Calculated properties

Ba2PCl [R-3m]; r²SCAN+rVV10; upper limit of the phonon spectrum 263 1/cm; maximum longitudinal phonon frequency at the Gamma point 263 1/cm; average phonon frequency ⟨ω⟩ 119 1/cm; Debye temperature from the first moment of the phonon density of states 228 K; largest phonon band gap 0 1/cm; zero-point energy 22.2 meV atom⁻¹